Computed values

amorphous InGaZnO4 (cooled at 270 K/ps), O atom (bonded to 1 In and 2 Ga; 3.45 Å from the defect) at interstitial H (charge +1; as a hydroxyl; nearest metals Zn at 2.6 Å, In at 2.6 Å, In at 2.7 Å, Ga at 3.4 Å and Ga at 3.4 Å)
functional: r²SCAN
remark: not checked against measurements; a learned potential made the glass; without the cell's charged background, about 0.2 eV higher per unit of positive charge; with the core hole its sign may differ
initial-state O 1s binding-energy shift (relative to its element's mean in the defect-free film): 0.43 eV
initial-state O 1s binding-energy shift (relative to the same atom without the defect): 0.04 eV